We ran r2SCAN+rVV10 on a free-standing (101) film of 5 cation layers cut from tetragonal (P42/nmc) HfO2 (indexed on a 3.6 × 3.6 × 5.2 Å cell, with 1 HCl taken up on each face per 45 Å² cell) (remark: not checked against measurements; sensitive to the arrangement of H) and found that its absolute electrostatic potential energy difference between the vacuum regions on either side of the slab is 0.00 eV and its change in ionization potential relative to the bare film (from the bulk VBM, averaged over both surfaces) is 0.45 eV.
When a substrate-free Hf₀.₅Zr₀.₅O₂ film 8 cation layers thick, cut parallel to the (110) plane of the monoclinic P21/c crystal (interleaved Hf and Zr planes, top and bottom surfaces each with 4 H₂O adsorbed per 38 Å² cell) is calculated with PBEsol on r2SCAN+rVV10 geometries (remark: not checked against measurements; some molecules are loosely bound and turn easily; sensitive to the arrangement of H), the absolute electrostatic potential energy difference between the vacuum regions on either side of the slab is 0.11 eV.
We ran PBEsol on r2SCAN+rVV10 geometries on an unsupported (100) nanosheet comprising 6 cationic layers of orthorhombic Pca21-ZrO₂ (polar c axis, coverage of 3 H₂O per 26 Å² on each face) (remark: not checked against measurements; some molecules are loosely bound and turn easily; sensitive to the arrangement of H) and found that its absolute electrostatic potential energy difference between the vacuum regions on either side of the slab is 0.04 eV.
We ran LDA on r2SCAN+rVV10 geometries on C2/m β-Ga₂O₃ as a free-standing (2̄01) film of 6 cation layers (Miller indices referred to a 12.2 × 3.0 × 5.8 Å cell, 2×1 surface cell, 2 H₂O adsorbed per 45 Å² cell on each surface) (remark: not checked against measurements; sensitive to the arrangement of H) and found that its absolute electrostatic potential energy difference between the vacuum regions on either side of the slab is 0.01 eV.
We ran PBEsol on r2SCAN+rVV10 geometries on a free-standing (0001) film of 4 cation layers cut from hexagonal (P-3m1) La2O3 (Miller indices referred to a 3.9 × 3.9 × 6.1 Å cell, 2×2 surface cell, 7 H₂O adsorbed per 53 Å² cell on each surface) (remark: not checked against measurements; the film left that phase as it relaxed, and what it became depends on the search; the phase may yet survive in DFT; some molecules are loosely bound and turn easily; sensitive to the arrangement of H) and found that its absolute electrostatic potential energy difference between the vacuum regions on either side of the slab is 0.00 eV.
We ran r2SCAN on r2SCAN+rVV10 geometries on an isolated slab of 6 cation layers cleaved from bulk brookite TiO₂ parallel to (100) (orientation given for a 9.2 × 5.4 × 5.1 Å bulk cell, each surface carrying 3 adsorbed H₂O per 28 Å²) (remark: not checked against measurements; some molecules are loosely bound and turn easily; sensitive to the arrangement of H) and found that its absolute electrostatic potential energy difference between the vacuum regions on either side of the slab is 0.02 eV.
When a freestanding corundum-type Al₂O₃ (α phase, R3̄c) nanosheet with (011̄2) faces and a thickness of 8 cation layers (orientation given for a 4.8 × 4.8 × 13.0 Å bulk cell, each surface carrying 2 adsorbed HF per 24 Å²) is calculated with LDA on r2SCAN+rVV10 geometries (remark: not checked against measurements; sensitive to the arrangement of H), the absolute electrostatic potential energy difference between the vacuum regions on either side of the slab is 0.00 eV.